Calculated properties

formula & case & theory & remark & result \\
\hline
α-cristobalite SiO$_2$(101) surface with 4.9 single silanol groups per nm² & C atom (in C9H17HfN2O3; bonded to 3 H and N; one of 3 alike) of the adsorbed product of the step O-Hf(C5H5)(NMe2)2* + O3 → O-Hf(C5H5)(NMe2)(NMeCH2-OOOH)* (earlier: HfCp(NMe2)3 binds at O-H and loses NMe2 as HNMe2), coverage 0.61 × 10¹⁴ cm⁻² & r²SCAN on r²SCAN+rVV10 geometries & the product may have lower forms & Q$_{Bader}$ of C (ground state) 0.35 e; final-state Bader charge of C, including the core-hole charge -0.78 e; number of electrons gained by the adsorbate on core-hole formation from Bader analysis, which overestimates the charge transfer 0.10; peak-to-peak variation of the initial-state carbon 1s shift among like atoms 0.18 eV \\
(-111)-oriented monoclinic HfO$_2$ after surface hydroxylation (2.3 × 10¹⁴ terminal and 2.3 × 10¹⁴ bridging OH groups/cm²) & C atom (bonded to 2 H, O and C) of intact adsorbed EtOH, coverage 0.76 × 10¹⁴ cm⁻² & r²SCAN on r²SCAN+rVV10 geometries & - & Q$_{Bader}$ of C (ground state) 0.48 e; final-state Bader charge of C, including the core-hole charge -0.60 e; number of electrons gained by the adsorbate on core-hole formation from Bader analysis, which overestimates the charge transfer 0.13 \\
bare, unpassivated (0001) surface of the α polymorph of Al$_2$O$_3$ & C atom (bonded to 2 F and 2 C; one of 4 alike) of intact adsorbed octafluorocyclobutane, coverage 0.73 × 10¹⁴ cm⁻² & r²SCAN on r²SCAN+rVV10 geometries & - & Q$_{Bader}$ of C (ground state) 1.32 e; peak-to-peak variation of the initial-state carbon 1s shift among like atoms 0.38 eV \\
O-precovered Ru(0001) (0.25 ML, hcp sites, 2×2) & C atom (in CO; bonded to O, and to Ru of the surface) of reacted Cr(CO)6 (split into C5CrO5 (on Ru) and CO (on Ru)), coverage 0.99 × 10¹⁴ cm⁻² & r²SCAN on r²SCAN+rVV10 geometries & other products may be lower & Q$_{Bader}$ of C (ground state) 0.92 e; final-state Bader charge of C, including the core-hole charge 0.26 e; number of electrons gained by the adsorbate on core-hole formation from Bader analysis, which overestimates the charge transfer 1.10 \\
Ir(111) slab with a p(2×2) array of O adatoms in threefold fcc positions (¼ monolayer) & C atom (in C4O4W; bonded to O and W; one of 3 alike) of reacted W(CO)6 (split into C4O4W (on Ir and O) and 2 × CO (on Ir)), coverage 0.98 × 10¹⁴ cm⁻² & r²SCAN on r²SCAN+rVV10 geometries & other products may be lower & Q$_{Bader}$ of C (ground state) 0.88 e; final-state Bader charge of C, including the core-hole charge 0.25 e; number of electrons gained by the adsorbate on core-hole formation from Bader analysis, which overestimates the charge transfer 0.92; peak-to-peak variation of the initial-state carbon 1s shift among like atoms 0.18 eV \\
bare W(110) slab & C atom (in C5O5W; bonded to O and W, and to 3 W of the surface; C-O 1.38 Å, C-W 2.25 Å, C-surface W 2.09 to 2.27 Å) of reacted W(CO)6 (split into C5O5W (on W) and CO (on W)), coverage 0.88 × 10¹⁴ cm⁻² & r²SCAN on r²SCAN+rVV10 geometries & other products may be lower & Q$_{Bader}$ of C (ground state) -0.38 e; final-state Bader charge of C, including the core-hole charge -0.83 e; number of electrons gained by the adsorbate on core-hole formation from Bader analysis, which overestimates the charge transfer 1.05 \\
H-terminated Si(100)-(2×1) (one H per dimer atom) & C atom (in C2H6N; bonded to 3 H and N; one of 2 alike) of the adsorbed product of the step Si-H* + HfCp(NMe2)3 → Si-NMe2* + HfH(C5H5)(NMe2)2, coverage 0.85 × 10¹⁴ cm⁻² & r²SCAN on r²SCAN+rVV10 geometries & the product may have lower forms & Q$_{Bader}$ of C (ground state) 0.39 e; final-state Bader charge of C, including the core-hole charge -0.75 e; number of electrons gained by the adsorbate on core-hole formation from Bader analysis, which overestimates the charge transfer 0.18 \\
(0001)-oriented β-Si$_3$N$_4$ with surface concentrations of 6.0 × 10¹⁴ NH$_2$/cm² and 6.0 × 10¹⁴ NH/cm² & C atom (in C5H15N2Si; bonded to 3 H and Si) of the adsorbed product of the step N-H* + SiMe2(NMe2)2 → N-SiMe(NMe2)2* + CH4, coverage 0.67 × 10¹⁴ cm⁻² & r²SCAN on r²SCAN+rVV10 geometries & the product may have lower forms & Q$_{Bader}$ of C (ground state) -0.76 e; final-state Bader charge of C, including the core-hole charge -1.41 e; number of electrons gained by the adsorbate on core-hole formation from Bader analysis, which overestimates the charge transfer 0.11 \\
pristine p(2×2)-reconstructed Ge(100) with buckled dimers & C atom (bonded to H and 2 C; one of 5 alike) of intact adsorbed aniline, coverage 0.78 × 10¹⁴ cm⁻² & r²SCAN on r²SCAN+rVV10 geometries & - & Q$_{Bader}$ of C (ground state) -0.07 e; peak-to-peak variation of the initial-state carbon 1s shift among like atoms 0.17 eV \\
bare Mo(110) slab & C atom (in C3H7Si; bonded to 3 H and C) of reacted Si(nPr)Cl3 (split into C3H7Si (on Mo) and 3 × Cl (on Mo)), coverage 0.89 × 10¹⁴ cm⁻² & r²SCAN on r²SCAN+rVV10 geometries & other products may be lower & Q$_{Bader}$ of C (ground state) 0.02 e \\
clean RuAl(110) surface & C atom (bonded to H, 2 C and Ru; one of 3 alike) of intact adsorbed (2,4-dimethylpentadienyl)(ethylcyclopentadienyl)ruthenium, coverage 1.00 × 10¹⁴ cm⁻² & r²SCAN on r²SCAN+rVV10 geometries & partly dissociated, with a bond stretched by over 18% & Q$_{Bader}$ of C (ground state) -0.12 e; final-state Bader charge of C, including the core-hole charge -1.19 e; number of electrons gained by the adsorbate on core-hole formation from Bader analysis, which overestimates the charge transfer 0.92; peak-to-peak variation of the initial-state carbon 1s shift among like atoms 0.20 eV \\